Simulation summary

## Sr2FeSbO6 (P-1)
r2SCAN+SOC results
orbital moment of Fe with magnetisation in the [−0.04 −0.84 1] direction: 0.015 μB
orbital moment of Fe with magnetisation in the [−0.10 1 0.88] direction: 0.015 μB

## TaIrAu (Imm2), 197Au nuclear gamma resonance (NGR) spectrum
r²SCAN results
quadrupole splitting ΔE_Q of Au: -1.08 mm/s
electric field gradient V_zz at Au: -10.1 ×10²¹ V/m²
EFG asymmetry parameter η at the Au site: 0.01

## NaAlW2O8 (C2/c)
r²SCAN results
Na root mean square displacement (1D RMSD) at 298 K: 0.141 Å
Al root mean square displacement (1D RMSD) at 298 K: 0.084 Å
W root mean square displacement (1D RMSD) at 298 K: 0.084 Å
O root mean square displacement (1D RMSD) at 298 K: 0.117 Å

## Cu2CdGeSe2S2 (Fmm2), holes
HSE06+SOC results
thermoelectric power at 900 K and a carrier density of 1e+18 cm⁻³: 722 uV/K
thermoelectric power at 900 K and a carrier density of 1e+19 cm⁻³: 528 uV/K
thermoelectric power at 900 K and a carrier density of 1e+20 cm⁻³: 335 uV/K
thermoelectric power at 900 K and a carrier density of 1e+21 cm⁻³: 165 uV/K

## Fe3RhPd4 (Pmma)
r2SCAN+SOC results
orbital magnetic moment of rhodium with spins along c: 0.069 μB
Rh orbital moment for magnetization along the a axis: 0.074 μB

## Mg2Al2Se5 (P-3m1)
HSE06+SOC results
intrinsic a-axis conductivity per unit relaxation time (σ_a/τ) at T = 900 K: 2.5e-05 ×10¹⁸ per Ω m s
σ_c/τ (undoped, 900 K): 5.8e-06 ×10¹⁸ per Ω m s

## Mg4CoSn (Immm)
r2SCAN+SOC results
m_orb(Sn) for M ∥ b: 0.002 μB
orbital magnetic moment of tin with spins along c: 0.001 μB

## TiTa14Cr (Cmmm)
r²SCAN results
mean spins by Hirshfeld partitioning (Cr): 2.31 μB